First-principles data

With r2SCAN molecular dynamics, we obtain for one impact of a neutral 25 eV He atom on bare W(100) slab (incident along the normal, on a line that passes 1.87 Å from W at the top and 1.94 Å from W at the top, slab at 0 K, depths below the host's highest atom, negative above it) (remark: one trajectory, not a mean) a potential energy gained by the system at time 11.9 fs of 23.28 eV, a potential energy gained by the system at time 13.7 fs of 8.67 eV, a potential energy gained by the system at time 18.3 fs of 3.52 eV, a potential energy gained by the system at time 20.4 fs of 0.93 eV, a potential energy gained by the system at time 22.4 fs of 0.50 eV and a potential energy gained by the system at time 26.3 fs of 0.40 eV.